Computed values

optB88-vdW gives tungsten molybdenum rhenium sulfide (W₂MoReS₈) (P3m1) (+0.8% biaxial strain in the (11-20) plane) a density of states within about 0.4 eV of the Fermi energy of 0.253 states/eV per atom.
r²SCAN gives Ti₅NbC₃N₃ (Cm) (-2.4% uniaxial strain along [100]) a density of states within about 0.4 eV of the Fermi energy of 0.322 states/eV per atom, a strain energy of 8.905 meV per atom and a σ_uniaxial (tensile > 0) of -11.48 GPa.
r²SCAN predicts that Nb₅MoC₃B₃ (P3m1) has a density of states within about 0.4 eV of the Fermi energy of 0.421 states/eV per atom.
LAK gives Hf₂CN (Fd3̄m) a density of states within about 0.4 eV of the Fermi energy of 0.202 states/eV per atom.
GFN1-xTB (tight binding) predicts that hafnium zirconium sulfide (HfZr₃S₈) (P4/mmm) (at 5 GPa) has a density of states within about 0.4 eV of the Fermi energy of 0.718 states/eV per atom.
GGA-PBE gives chromium tungsten molybdenum nitride (Cr₂WMoN₄) (P3m1) (-1.2% biaxial strain in the (0001) plane) (remark: doubtful) a density of states within about 0.4 eV of the Fermi energy of 0.583 states/eV per atom.
AM05 gives Pt5Ni3Ge2Si6 (Pm) (+0.75% uniaxial strain along [100]) a density of states within about 0.4 eV of the Fermi energy of 0.306 states/eV per atom.
optB88-vdW predicts that niobium tungsten oxide (Nb₃WO₈) (Cmmm) has a density of states within about 0.4 eV of the Fermi energy of 0.458 states/eV per atom.
GGA-PBE gives titanium iridium niobium oxide (TiIr₂NbO₈) (Cmmm) a density of states within about 0.4 eV of the Fermi energy of 0.348 states/eV per atom.
r2SCAN+D3(BJ) predicts that orthorhombic tungsten telluride (+2.25% shear strain between [010] and [100]) has a density of states within about 0.4 eV of the Fermi energy of 0.245 states/eV per atom.
GGA-PBEsol predicts that barium yttrium copper oxide (Ba₂YCu₃O₈) (P4/mmm) (-1% biaxial strain in the (001) plane) has a density of states within about 0.4 eV of the Fermi energy of 0.511 states/eV per atom, a strain energy of 2.923 meV per atom and an avg. in-plane stress (+ = tension) of -3.587 GPa.
GGA-PBEsol gives LuLaRu6Si4 (P6/mmm) (-3% biaxial strain in the (0001) plane, other dimensions held) a density of states within about 0.4 eV of the Fermi energy of 0.788 states/eV per atom and an avg. in-plane stress (+ = tension) of -14.82 GPa.
TPSS predicts that tantalum niobium nitride (Ta₃Nb₄N₇) (I4/mmm) (I4/mmm order with 57% unlike pairs) has a density of states within about 0.4 eV of the Fermi energy of 0.444 states/eV per atom.
PBE+D3 predicts that Cu₂SbBr (P3m1) (at 2 GPa) has a density of states within about 0.4 eV of the Fermi energy of 0.384 states/eV per atom.
GGA-PBE predicts that Ru2P (Pnma) (+0.5% biaxial strain in the (001) plane) has a density of states within about 0.4 eV of the Fermi energy of 0.912 states/eV per atom.
r²SCAN predicts that manganese indium carbide (Mn₃InC) (Pm3̄m) (spins ferromagnetic) has a density of states within about 0.4 eV of the Fermi energy of 0.601 states/eV per atom, a spin polarisation near the Fermi level of -25.62 % and a highest spin moment of any atom of 2.991 Bohr magnetons.